Calculated properties

gaseous W(CO)2(N2), name: dicarbonyl(dinitrogen)tungsten; ωB97M-V//ωB97X-D3(BJ); W 5d contribution to the orbital from which the electron is removed in vertical ionisation: 71 %; N 2p contribution to the orbital from which the electron is removed in vertical ionisation: 12 %; O 2p contribution to the orbital from which the electron is removed in vertical ionisation: 10 %; C 2p contribution to the orbital from which the electron is removed in vertical ionisation: 6 %; r.m.s. radius of the orbital that loses an electron on vertical ionisation: 1.8 Å